Crystal & Symmetry & Method & Modulus of rigidity [GPa] & Young's modulus E [GPa] \\
\hline
Ca$_6$CoFeSe$_8$O$_{24}$ & I$\bar{4}$ & r2SCAN+U & 13 & 37 \\
HfSc$_2$Ge$_4$Se$_9$ & P$\bar{1}$ & r2SCAN+rVV10 & 30 & 72 \\